First-principles data

compound, space group, functional, remark, mixing energy relative to Ti3VO8 and Hf3VO8 in the C2/m structure [meV per atom]
HfO8Ti2V, P-1, r²SCAN, doubtful: it includes the strain energy of another functional's geometry, 8.080